An O atom (bonded to 1 In, 1 Ga and 1 Zn; 2.82 Å from the defect) at an O vacancy holding one H (charge -1; as H on metal; the missing O was bonded to 1 Ga and 2 Zn; nearest metals Ga at 1.7 Å, Zn at 1.9 Å, Zn at 2.1 Å, Ga at 3.2 Å and Ga at 3.6 Å) in a-InGaZnO4 was studied in r²SCAN (remark: such values missed their lab check; a learned potential made the glass; it may ionize in a larger cell; metals trap two of the electrons, and in HSE06 such forms are almost never as stable as charge +1), where its quadrupole coupling C_Q of ¹⁷O equals 5.15 MHz and its field-gradient asymmetry η equals 0.21.